## Cu4HfO4 (space group P-3m1)
r²SCAN results
formation energy per atom: -1.3 eV/atom

## V4LaCaNa2O10F2 (space group No. 6)
r²SCAN results
formation energy per atom: -2.9 eV/atom

## NbPdZn2 (space group Fm-3m)
r²SCAN results
formation energy per atom: -0.1 eV/atom

## Cd6TcO8 (space group Fm-3m)
r²SCAN results
formation energy per atom: -1.3 eV/atom

## SnPd2S12 (space group No. 2)
r2SCAN+rVV10 results
formation energy per atom: -0.2 eV/atom

## Co2MnSiO6 (space group Cmcm)
r2SCAN+U results
formation energy per atom: -2.0 eV/atom

## VSr3Sb3 (space group No. 119)
r²SCAN results
formation energy per atom: -0.9 eV/atom

## NiAl2ZrN4 (space group Pc)
r²SCAN results
formation energy per atom: -1.2 eV/atom

## Ga4Co8Fe3Ta (space group No. 123)
r²SCAN results
formation energy per atom: -0.2 eV/atom

## NaSbO3 (space group No. 12)
r²SCAN results
formation energy per atom: -1.1 eV/atom

## Al2ZnSrS5 (space group No. 18)
r²SCAN results
formation energy per atom: -1.5 eV/atom

## CdCu2O2 (space group No. 141)
r2SCAN+U+rVV10 results
formation energy per atom: -0.8 eV/atom

## Cs8In6Si7O26 (space group Cm)
r2SCANh results
formation energy per atom: -2.4 eV/atom

## MoAu4Te4 (space group No. 4)
r2SCAN+rVV10 results
formation energy per atom: -0.1 eV/atom

## λ-Fe2W
r²SCAN results
formation energy per atom: 0.1 eV/atom

## Al2NiTc2Cr4B6 (space group No. 65)
r²SCAN results
formation energy per atom: -0.5 eV/atom

## Mn2SrP2 (space group No. 164)
r2SCAN+rVV10 results
formation energy per atom: -1.0 eV/atom

## VPd5 (space group P4/nmm)
r²SCAN results
formation energy per atom: -0.2 eV/atom

## TiCaO3 (space group No. 161)
r²SCAN results
formation energy per atom: -3.4 eV/atom
experiment: TiCaO3 (Pnma): formation enthalpy -1660.6 kJ/mol, or -3.4422 eV/atom (298 K)

## Ir2BiO7 (space group No. 74)
r2SCAN+rVV10 results
formation energy per atom: -0.9 eV/atom

## SnCr2 (space group No. 129)
r2SCAN+rVV10 results
formation energy per atom: 0.2 eV/atom

## V2Ti4Sr5NaN12 (space group No. 99)
r²SCAN results
formation energy per atom: -1.4 eV/atom

## Al2MgSe4 (space group No. 166)
r2SCAN+rVV10 results
formation energy per atom: -1.1 eV/atom

## VSbP (space group No. 3)
r2SCAN+rVV10 results
formation energy per atom: -0.5 eV/atom

## NbScNi2O6 (space group No. 2)
r2SCAN+U results
formation energy per atom: -2.5 eV/atom

## AuCu2Ge (space group No. 51)
r²SCAN results
formation energy per atom: 0.0 eV/atom

## NbGdSiN4 (space group No. 14)
r²SCAN results
formation energy per atom: -1.4 eV/atom

## Ti2GeSi (space group No. 26)
r²SCAN results
formation energy per atom: -0.7 eV/atom

## AlScMg3N4 (space group No. 186)
r²SCAN results
formation energy per atom: -1.2 eV/atom

## AlYSiO5 (space group No. 14)
r²SCAN results
formation energy per atom: -3.4 eV/atom

## Fe5Nb4Sb4 (space group No. 215)
r²SCAN results
formation energy per atom: -0.1 eV/atom

## NdTlTe2 (space group No. 166)
r2SCAN+rVV10 results
formation energy per atom: -1.3 eV/atom